{"formula": "dissociation of gaseous C2F3I⁺ into CFICF and F⁺", "case": "parent molecule: trifluoroiodoethylene", "xc": "ωB97M-V//ωB97X-D3(BJ)", "remark": "not checked against measurements", "dissociation energy at 0 K [eV]": 13.68}
{"formula": "monoclinic HfO2", "sg": "P21/c", "case": "vacancy of Hf, charge -3, spin 1/2, about C1 symmetry, nucleus: Hf with 7 O at 2.06 to 2.22 Å, 3.17 Å from the atom with the most spin", "xc": "r2SCAN on HSE06 geometries", "remark": "this charge is never the stable one; the isotropic part lacks core polarization", "isotropic ¹⁷⁷Hf hyperfine coupling a [MHz]": -3.97, "axial ¹⁷⁷Hf hyperfine coupling b (A∥ = a + 2b) [MHz]": -0.17}
{"formula": "surface reaction CH2C_ads → CH2_ads + C_ads at the Si-terminated (10-12) surface of TaSi2", "xc": "harmonic transition-state theory on rev-vdW-DF2", "remark": "this method missed its lab check on barriers", "log10 of the forward rate constant in s⁻¹ (200 °C)": 1.5, "log10 of the forward rate constant in s⁻¹ (300 °C)": 3.5, "log10 of the forward rate constant in s⁻¹ (400 °C)": 4.9}
{"formula": "bulk solid TiBr4", "case": "molecular crystal, space group Pa-3, 8 formula units per primitive cell", "xc": "rev-vdW-DF2", "mean Ti-Br bond length [Å]": 2.332, "shortest intermolecular Br-Br contact [Å]": 3.92}
{"formula": "La-doped polar orthorhombic Hf0.5Zr0.5O2 (Pca2₁) with La on 18.8% of cation sites and charge-compensating vacancies on 4.69% of O sites", "case": "at zero stress, single quasirandom Hf13Zr13La6O61 supercell without domain walls, tensor axes: 1 long axis, 3 along P (P = 0 in fluorite)", "xc": "r2SCAN meta-GGA", "remark": "not checked against measurements; the polar phase is strongly distorted", "piezoelectric constant d31 [pm/V]": -3.8, "piezoelectric constant d32 [pm/V]": -0.7, "piezoelectric constant d15 [pm/V]": -0.1, "piezoelectric constant d24 [pm/V]": 8.6}
{"formula": "pseudomorphic Ta on clean Ti-terminated TiN(111)", "xc": "DFT (PBEsol)", "remark": "the same calculation in r2SCAN+rVV10 missed its lab check on wetting; the slab's magnetism may be an artefact", "energy per atom to add monolayer 1 from the unstrained bulk metal (negative if it wets) [eV]": 0.33, "energy per atom to add monolayer 2 from the unstrained bulk metal [eV]": 0.02, "energy per atom to add monolayer 3 from the unstrained bulk metal [eV]": 0.12, "change in surface energy from the first monolayer, against the bulk metal [J/m²]": 0.67, "binding energy per atom of the first monolayer against free atoms (positive if bound) [eV]": 8.61}
{"formula": "an isolated pair of neutral Na and Pb atoms", "case": "lowest electronic state found", "xc": "scalar-relativistic r2SCAN", "energy of the next electron configuration found above the lowest (0.25 Å apart) [eV]": 0.61, "energy of the next electron configuration found above the lowest (0.35 Å apart) [eV]": 0.90, "energy of the next electron configuration found above the lowest (0.4 Å apart) [eV]": 0.18, "energy of the next electron configuration found above the lowest (0.9 Å apart) [eV]": 0.85, "energy of the next electron configuration found above the lowest (1 Å apart) [eV]": 0.01, "energy of the next electron configuration found above the lowest (1.1 Å apart) [eV]": 0.21}
{"formula": "Cl in place of Sc at the Al3Sc(111) / TaN(0001) (WC-type, N-terminated) coincidence interface", "case": "most energetically favourable site, 1 impurity atom per 0.87 nm², cell matching 1:4, misorientation 0°, strain on TaN -1.6%/-1.6%", "xc": "r2SCAN meta-GGA", "remark": "an idealized interface, with no sites tried inside the TaN", "shortest Cl-Al distance from the solute [Å]": 2.34, "shortest Cl-N distance from the solute [Å]": 3.06, "Bader charge of the Cl solute [e]": -1.16, "Voronoi volume of the Cl solute [Å³]": 17.0}
{"formula": "am-InGaZnO4", "case": "In atom (with a share of the trapped electrons; neighbours O at 2.16, 2.18 and 2.32 Å; H at 2.12 Å; nearest metal Zn at 2.63 Å; 1.94 Å from the defect) at an O vacancy holding one H (charge -1; as H on metal; the missing O was bonded to 2 In and 1 Zn; nearest metals In at 1.9 Å, Zn at 2.2 Å, In at 2.2 Å, Ga at 3.3 Å and Ga at 3.6 Å)", "xc": "HSE06 ΔSCF on r2SCAN geometries", "remark": "not checked against measurements; a learned potential made the glass; it may ionize in a larger cell; metals trap two of the electrons, and in HSE06 such forms are almost never as stable as charge +1; includes a lasting rearrangement of the glass; without the cell's charged background, about 0.2 eV higher per unit of positive charge", "core-level In 3d binding-energy shift (relative to its element's mean in the defect-free film) [eV]": -0.50}
{"formula": "the gas-phase dissociative ionization e⁻ + dmbd → CH3C(CH2)C(CH2)2 + H⁺ + 2 e⁻", "case": "parent molecule: 2,3-dimethyl-1,3-butadiene", "xc": "B2GP-PLYP-D3(BJ)//ωB97X-D3(BJ)", "remark": "this method's mean absolute error is over its lab check's limit", "thermochemical threshold energy at 0 K [eV]": 17.38}
{"formula": "Si(100)-(2×1) with the dangling bond of each dimer atom saturated by H", "case": "band of the antisymmetric C-H stretch of CH3 bonded to N (one mode per cell) at the reacting site after the step Si-H* + Hf(NEtMe)4 → Si-NEtMe* + HfH(NEtMe)3, A_cell = 1.2 nm²", "xc": "DFT (PBEsol)", "remark": "not checked against measurements; the product may have lower forms", "infrared intensity (per cell, field normal to the surface) [km/mol]": 4.4}
{"formula": "elementary step SiCl2(CH3)2* + * → SiCl(CH3)2* + Cl* on Ir(111)", "xc": "r2SCAN+rVV10//rev-vdW-DF2", "remark": "the same calculation in rev-vdW-DF2 missed its lab check", "activation barrier from the adsorbed reactant [eV]": 0.47, "energy of the transition state relative to the gas-phase reactant [eV]": -0.29}